1. YAsV2O8 (space group No. 119): vdW-DF3-opt2 effective mass of electrons 1.51 m0
2. Mg3HgSeTe3 (space group No. 38): r²SCAN effective mass of electrons 0.14 m0
3. MoWSSe3 (space group No. 31): TASK effective mass of electrons 0.58 m0
4. ZrKPO5 (space group No. 15): r2SCAN+D3(BJ) effective mass of electrons 1.46 m0
5. lutetium yttrium oxide (LuYO4) (space group No. 8): BLYP effective mass of electrons 5.63 m0
6. sodium barium sulfide (Na2BaS2) (space group No. 139): LDA+SOC (remark: doubtful) effective mass of electrons 0.59 m0
7. SnHf2S3Se3 (space group No. 156): r2SCAN+D3(BJ) effective mass of electrons 0.48 m0
8. cobalt tin chloride (CoSnCl6) (space group No. 148): r²SCAN effective mass of electrons 1.92 m0
9. ZnIn4P4S (space group R3m): optB86b-vdW effective mass of electrons 0.06 m0
10. barium hafnium platinum oxide (Ba2HfPtO6) (space group No. 225): mBJ (remark: doubtful) effective mass of electrons 0.48 m0
11. Ca2Ba2IBr7 (space group No. 8): HSE06+D3(BJ) effective mass of electrons 0.56 m0
12. ZrSn2O6 (space group P-31m): LDA+U effective mass of electrons 0.37 m0